Q: What does HSE06 give for BeMg2TeSeS (Cm)?
A: The BeMg2Te2Se–BeMg2SeS2 mixing energy (Cm endmembers as reference) is -16.20 meV atom⁻¹.